Calculated properties

crystal	symmetry	system	functional	atomic volume [Å^3/atom]
monoclinic Ir5Co	C2/m	parallel spins	rev-vdW-DF2	14